## ZrVSnSe6 (Cm), 2D form, thickness 1 layer
HSE06+D3(BJ) results
DOS near EF (about ±0.2 eV): 0.196 states/eV per atom
maximum local spin moment: 1.714 μ_B